Simulation summary

Crystal & System & Theory & Rise of the Al (at 7.66 fs) [Å] & Rise of the Al (at 15.56 fs) [Å] & Rise of the Al (at 22.34 fs) [Å] & Rise of the Al (at 31.13 fs) [Å] & Rise of the Al (at 41.13 fs) [Å] & Rise of the Al (at 50.77 fs) [Å] \\
\hline
O-modified Al(111) (7.3 O nm⁻² added to the bare surface) & recoil ejection of Al from the surface, kick along the outward normal to the Al atom, which has 8 Al-Al and 2 Al-O bonds to the surface and lies 0.70 Å below the highest atom, 0.83 nm² cell at 0 K, one trajectory after a recoil of 7.078 eV & r2SCAN molecular dynamics & 0.54 & 1.07 & 1.52 & 2.05 & 2.59 & 3.03 \\